Simulation summary

- TaPd5Al4 in P4/mmm, (101) surface, 11.6 Å film: PBEsol calculated energy gap 0.00 eV
- ordered GaP₀.₂As₀.₈ in Imm2, orthorhombic: SevenNet-0 (machine-learned potential) softest optical mode frequency at q = 0 (negative if unstable) 61.79 cm⁻¹
- TiW₂AgAl₅ in Fmm2, orthorhombic: MACE-MPA-0 (machine-learned potential) cell volume per atom 15.5 Å^3/atom
- La₃PSe₂ in C2/m, monoclinic, (010) facet, 12.7 Å film: HSE06 N(E) within ~0.2 eV of EF 0.411 states/eV per atom
- MgSnO3 in Cmcm: HSE06 volumetric mass density 5.882 g/cc, average nearest-neighbour interatomic distance 2.054 Å, unit-cell edge length a 2.993 Å, length of lattice vector b 9.768 Å, lattice parameter c 7.378 Å, mean bond length at the Sn site for 6-fold coordination 2.067 Å
- CaTi₂Ga₄ in I4/mmm, tetragonal, neutral Ti vacancy, 28-atom cell, from the pure elements: PBEsol E_f 1.85 eV
- LaCu₂Sb₂ in Cmme, orthorhombic, Bi substituting for Sb (4-fold site), 1 in 12: r2SCAN energy of substitution 0.46 eV
- Ga₂BAs₃ in I-4m2, tetragonal, (100) facet, 3.8 Å film: HSE06 calculated direct gap Eg,dir 2.036 eV
- ZrV₄W in F-43m, cubic, neutral antisite Zr on the W sublattice, 24-atom cell: vdW-DF N(E) within ~0.4 eV of EF 1.339 states/eV per atom
- ScTi₂VO₆ in R3, rhombohedral, neutral Ti self-interstitial, 40-atom cell, from the pure elements: PBEsol E_f 0.55 eV
- Sc₂HfP₂ in P4/mbm, tetragonal, (101) facet, 12.7 Å film: HSE06 calculated energy gap 0.00 eV
- La₅PdCu₂ in Fmmm, orthorhombic, neutral antisite La on the Cu sublattice, 32-atom cell, from the pure elements: HSE06 (remark: doubtful: it includes the strain energy of another functional's geometry) E_f 0.82 eV
- Fe₂Pt₂PdNi in Cm, monoclinic, (010) facet, 7.6 Å film: PBEsol N(E) within ~0.2 eV of EF 1.043 states/eV per atom, spin polarization around the Fermi energy -54.62 %, max. atomic spin moment ms 3.218 μB
- HfSn₂Se₆ in P-31m, trigonal, sheet, 3 layers: HSE06+D3 (remark: doubtful: two programs disagree under rev-vdW-DF2) energy of cleavage 0.22 J/m²
- Co3B2O6 in Pnnm, Ga substituting for Co (site 2 of 2), 1 in 12: r2SCAN (remark: not the ground state) net magnetic moment of the simulation cell (spin only) 32 μB, max. atomic spin moment ms 2.636 μB
- Na₂LiRh₃S₆ in R-3, rhombohedral: PET-OMat-S (machine-learned potential) transverse elastic wave velocity in the polycrystal 2.772 km/s, Debye characteristic temperature from elastic data 354.0 K
- K₂PtSb₂ in Cmcm, orthorhombic, (100) facet, 10.3 Å film: PBEsol surface energy σ 0.27 J/m²
- CrZnSF₅ in P1, triclinic, Al substituting for Zn (4-fold site), 1 in 4: PBEsol net magnetic moment of the simulation cell (spin only) 11 μB, max. atomic spin moment ms 2.503 μB
- CsTe₄ in P2₁/c, monoclinic, neutral Te self-interstitial, 40-atom cell, Cs-rich: r2SCAN E_f 1.55 eV
- Mo3W3Al8 in Amm2: r2SCAN (remark: doubtful: the cell and its end members may not have kept one structure) excess enthalpy over a mechanical mixture of I4/mmm W₃Al₄ and I4/mmm Mo₃Al₄ 0.907 meV atom⁻¹
- Cs2SrMgBr6 in Fm-3m, La substituting for Sr, 25% La: WC (remark: doubtful: the moment doesn't fit the electron count, so bands are partly filled on this k-mesh) net magnetic moment of the simulation cell (spin only) 0.750 μB, max. atomic spin moment ms 0.283 μB
- RbMgBO₃ in P2₁3, cubic, neutral O vacancy, 24-atom cell: HSE06 calculated largest energy gap near the Fermi level 3.714 eV, calculated energy gap between occupied and unoccupied states 3.714 eV
- La2Sb in Pnma, (110) surface, 8.1 Å film: r2SCAN N(E) within ~0.2 eV of EF 0.926 states/eV per atom
- CdS (cadmium sulfide) in Cm, monoclinic, P substituting for S (site 4 of 6), 1 in 24: r2SCAN (remark: doubtful: the moment doesn't fit the electron count, so bands are partly filled on this k-mesh) net magnetic moment of the simulation cell (spin only) 0.778 μB, max. atomic spin moment ms 0.296 μB